ilmenite-type ZnTiO3 in R-3 | DFT-PBEsol | computed smallest direct gap 3.057 eV; vs experimental value: band gap = 3.1 eV